non-crystalline Al2O3 carrying 7.2 OH per nm² of surface, surface O atom (bonded to 3 Al, and to In of the adsorbate; 1.8 Å below the adsorbate-free surface's top heavy atom) beside intact adsorbed InCl3, coverage 0.90 per nm²
functional: HSE06 ΔSCF on r²SCAN+rVV10 geometries
remark: its lab check passed, but had no case like this; one small patch, and a learned potential made the glass; the surface is metastable, as it has a lower form; a bond of the surface opens
O 1s core-level binding energy (CLBE, from the surface's pre-adsorption vacuum level, aligned to one measured peak): 535.91 eV
O 1s BE shift from the substrate signal: -0.09 eV

hydroxylated monoclinic HfO2(-111) surface (2.3 terminal OH/nm², 2.3 bridging OH/nm²), O atom (in C3H5O2; bonded to C, and to Hf of the surface; one of 2 alike) of reacted EtCOOH (split into C3H5O2 (on Hf) and H (on O)), coverage 0.76 per nm²
functional: r²SCAN ΔSCF on r²SCAN+rVV10 geometries
remark: its lab check passed, but had no case like this; other products may be lower
O 1s core-level binding energy (CLBE, from the surface's pre-adsorption vacuum level, aligned to one measured peak): 537.12 eV
O 1s BE shift from the substrate signal: 1.92 eV
O 1s XPS shift due to initial-state effects, measured from the substrate's own peak: 0.86 eV
final-state term of ΔE_B(O 1s) relative to the substrate peak: 1.06 eV

low-cristobalite SiO2 (101) facet terminated by single silanols at 4.9/nm², O atom (in Cl3HHfInO2; bonded to Hf and In) of the adsorbed product of the step In-O-H* + HfCl4 → In-O-HfCl3* + HCl (earlier: InMe3 binds at O-H and loses Me as CH4, then H2O replaces the grafted group's Me with OH, releasing CH4 (twice)), coverage 0.61 per nm²
functional: HSE06 ΔSCF on r²SCAN+rVV10 geometries
remark: its lab check passed, but had no case like this; the product may have lower forms
O 1s core-level binding energy (CLBE, from the surface's pre-adsorption vacuum level, aligned to one measured peak): 536.48 eV
O 1s BE shift from the substrate signal: -1.48 eV

Mo(110) slab with a p(2×1) array of O adatoms in threefold-coordinated hollows (½ monolayer), surface O atom (bonded to 3 Mo, and to Si of the adsorbate; 0.3 Å above the adsorbate-free surface's top heavy atom) beside reacted SiF4 (split into F3Si (on O) and F (on Mo)), coverage 0.89 per nm²
functional: r²SCAN ΔSCF on r²SCAN+rVV10 geometries
remark: its lab check passed, but had no case like this; other products may be lower
O 1s binding energy (referenced to the Fermi level, calibrated to one measured line): 532.04 eV

non-crystalline InGaZnO4 carrying 6.9 OH per nm² of surface, surface O atom (bonded to H and Ga, and to Sn of the adsorbate; 1.1 Å below the adsorbate-free surface's top heavy atom) beside intact adsorbed Sn(NMe2)4, coverage 0.86 per nm²
functional: PBEsol ΔSCF on r²SCAN+rVV10 geometries
remark: its lab check passed, but had no case like this; one small patch, and a learned potential made the glass; the surface is metastable, as it has a lower form; at best metastable, as a reacted form is lower
O 1s core-level binding energy (CLBE, from the surface's pre-adsorption vacuum level, aligned to one measured peak): 536.40 eV
O 1s BE shift from the substrate signal: 1.75 eV

Ir(111) with a quarter monolayer of O adsorbed at fcc hollows in a (2×2) pattern, surface O atom (bonded to 3 Ir, and to Hf of the adsorbate; 0.1 Å above the adsorbate-free surface's top heavy atom) beside intact adsorbed HfCl4, coverage 0.98 per nm²
functional: r²SCAN ΔSCF on r²SCAN+rVV10 geometries
remark: its lab check passed, but had no case like this
O 1s binding energy (referenced to the Fermi level, calibrated to one measured line): 530.45 eV

gaseous dicobalt octacarbonyl (Co2(CO)8), O atom (bonded to C; O-C 1.16 Å; one of 2 alike), isolated molecule
functional: HSE06 ΔSCF on r²SCAN+rVV10 geometries
O 1s core ionization energy (vacuum-level reference, calibrated using one measured peak): 538.60 eV
O 1s CLS relative to O coordinated to 2 H in an isolated H2O molecule: -1.30 eV

clean Ru(0001) surface, O atom (bonded to Ru, and to 2 Ru of the surface; one of 2 alike) of intact adsorbed RuO4, coverage 0.99 per nm²
functional: r²SCAN ΔSCF on r²SCAN+rVV10 geometries
remark: its lab check passed, but had no case like this; partly dissociated, with a bond stretched by over 18%; at best metastable, as a reacted form is lower
O 1s binding energy (referenced to the Fermi level, calibrated to one measured line): 529.61 eV

amorphous ZrO2 between TiN(001) electrodes with 5.2 more O per nm², O atom (bonded to 1 Ti at 1.77 Å and 1 Zr at 2.01 Å with an angle of 137°; 2.0 Å into the amorphous ZrO2 from the electrode's outer plane) in a stack
functional: LAK ΔSCF on r²SCAN geometries
remark: atoms' shifts narrowly missed their lab check; one small model of the interface; the oxide's binding energies are probably too high
O 1s binding energy relative to the Fermi level, calibrated to one measured line: 529.72 eV

hydroxylated wurtzite ZnO(0001), with 5.6 bridging OH per nm², surface O atom (bonded to 3 Zn, and to Zn of the adsorbate; level with the adsorbate-free surface's top heavy atom) beside the adsorbed product of the step O-H* + ZnEt2 → O-ZnEt* + C2H6, coverage 0.92 per nm²
functional: r²SCAN ΔSCF on r²SCAN+rVV10 geometries
remark: its lab check passed, but had no case like this; the slab has an unscreened polarization field; the slab's own field lowers the top's lines by roughly 0.2 eV against the substrate's; the product may have lower forms
O 1s core-level binding energy (CLBE, from the surface's pre-adsorption vacuum level, aligned to one measured peak): 532.57 eV
O 1s BE shift from the substrate signal: -0.71 eV
O 1s XPS shift due to initial-state effects, measured from the substrate's own peak: -0.59 eV

(0001) surface of β-Si3N4 with NH2 and NH coverages of 6.0 and 6.0 nm⁻², O atom (in C9H21O3Ti; bonded to C and Ti; one of 3 alike) of the adsorbed product of the step N-H* + Ti(OiPr)4 → N-Ti(OiPr)3* + iPrOH, coverage 0.67 per nm²
functional: PBEsol ΔSCF on r²SCAN+rVV10 geometries
remark: its lab check passed, but had no case like this; the product may have lower forms
O 1s core-level binding energy (CLBE, from the surface's pre-adsorption vacuum level, aligned to one measured peak): 535.51 eV

Si(100)-(2×1), with one OH and one H on each dimer, and every OH on the same side of the row, O atom (in C3H6O2; bonded to H and C) of reacted EtCOOH (inserted into a surface Si-Si bond), coverage 0.85 per nm²
functional: PBEsol ΔSCF on r²SCAN+rVV10 geometries
remark: other products may be lower
O 1s core-level binding energy (CLBE, from the surface's pre-adsorption vacuum level, aligned to one measured peak): 537.17 eV